First-principles data

the gas-phase dissociative electron attachment e⁻ + NEt2 → NEt⁻ + C2H5, parent molecule: diethylaminyl radical / r2SCAN-D4//ωB97X-D3(BJ) (remark: not checked against measurements) / thermochemical threshold energy at 0 K 2.63 eV
InGaZnO4 (P2/m), vacancy of O next to a vacancy of Zn, Ga and Zn ordered in rows, charge +1, spin 1/2, on the O site with 2 Ga and 2 Zn at a mean 1.99 Å, about C1 symmetry, nucleus: Zn with 4 O at 1.96 to 2.03 Å, 4.41 Å from the atom with the most spin / DD-PBE0 on HSE06 geometries (remark: the isotropic part lacks core polarization) / isotropic ⁶⁷Zn hyperfine coupling a -2.73 MHz / axial ⁶⁷Zn hyperfine coupling b (A∥ = a + 2b) 0.38 MHz